{"formula": "scandium chromium germanide ScCr6Ge6", "sg": "Amm2, #38", "xc": "r²SCAN", "Ge a-axis RMS displacement at 298 K [Å]": 0.063, "u_rms(Ge) along b at 298 K [Å]": 0.084, "rms vibrational amplitude of germanium in the c direction at 298 K [Å]": 0.082}
{"formula": "strontium gallium oxide SrGa4O7", "sg": "Pmn21, #31", "xc": "r²SCAN", "Sr a-axis RMS displacement at 298 K [Å]": 0.131, "u_rms(Sr) along b at 298 K [Å]": 0.143, "rms vibrational amplitude of strontium in the c direction at 298 K [Å]": 0.129, "Ga a-axis RMS displacement at 298 K [Å]": 0.083, "u_rms(Ga) along b at 298 K [Å]": 0.095, "rms vibrational amplitude of gallium in the c direction at 298 K [Å]": 0.091}
{"formula": "AuCd-type MoPt", "xc": "PBEsol + spin-orbit coupling", "electron-phonon coupling parameter λep": 0.49, "proportion of the total e-ph coupling strength λ carried by the three lowest-lying branches [%]": 25, "superconducting Tc [K]": 1.4, "superconducting critical temperature Tc (anisotropic calculation) [K]": 1.6, "McMillan superconducting critical temperature [K]": 1.5, "superconducting transition temperature from the Allen–Dynes formula [K]": 1.5}
{"formula": "magnesium niobate", "sg": "P21/c, #14", "case": "at a temperature of 300 K", "xc": "r²SCAN", "median free path ℓ of the phonons that carry heat [nm]": 25, "median phonon group velocity (heat-carrying modes) [km s⁻¹]": 3.3, "median relaxation time of heat-carrying phonons [ps]": 6.3}
{"formula": "scheelite-type praseodymium arsenate", "xc": "r²SCAN", "remark": "without LO-TO splitting", "highest optical phonon frequency at Γ [1/cm]": 834}
{"formula": "zirconium gallium carbide Zr4GaC2", "sg": "Cmcm, #63", "xc": "r²SCAN", "Zr a-axis RMS displacement at 298 K [Å]": 0.059, "u_rms(Zr) along b at 298 K [Å]": 0.060, "rms vibrational amplitude of zirconium in the c direction at 298 K [Å]": 0.060, "Ga a-axis RMS displacement at 298 K [Å]": 0.072, "u_rms(Ga) along b at 298 K [Å]": 0.071, "rms vibrational amplitude of gallium in the c direction at 298 K [Å]": 0.077}
{"formula": "Ag2HgSiTe2Se2", "sg": "C2", "case": "electrons", "xc": "HSE06 + spin-orbit coupling", "thermopower S with 1e+18 carriers/cm³ at room temperature [μV K⁻¹]": -244, "thermopower S with 1e+19 carriers/cm³ at room temperature [μV K⁻¹]": -91, "thermopower S with 1e+20 carriers/cm³ at room temperature [μV K⁻¹]": -61}
{"formula": "magnesium cadmium sulfide MgCd2S3", "sg": "Imm2, #44", "xc": "r²SCAN", "remark": "signs depend on the cell's orientation", "piezoelectric tensor component e15 [C m⁻²]": -0.29, "piezoelectric tensor component e24 [C m⁻²]": 0.30, "piezoelectric tensor component e31 [C m⁻²]": -0.31, "piezoelectric tensor component e32 [C m⁻²]": 0.30, "piezoelectric tensor component e33 [C m⁻²]": 0.01}